First-principles data

Compound & System & Theory & Remark & Nuclear quadrupole coupling constant C_Q of ¹⁷O [MHz] \\
\hline
underdense amorphous InGaZnO4 of density 5.53 g/cm³ & O atom (bonded to 1 Ga and 2 Zn; to 2 Ga and 2 Zn without the defect; 3.28 Å from the defect) at interstitial H (charge +1; as a hydroxyl; nearest metals Zn at 2.5 Å, Zn at 2.5 Å, In at 2.8 Å, Zn at 3.4 Å and In at 3.5 Å) & LAK on r²SCAN geometries & such values missed their lab check; a learned potential made the glass & 3.12 \\